Calculated properties

Crystal; Case; Method; Sheet deformation energy [eV]
one Pb atom on defect-free freestanding single-layer InSe; activated state for permeation through the membrane; r2SCAN+rVV10; 4.42
Sr adatom on free-standing 1L 1H-TaS2 with one V_Ta point defect; activated state for permeation through the membrane; rev-vdW-DF2; 1.71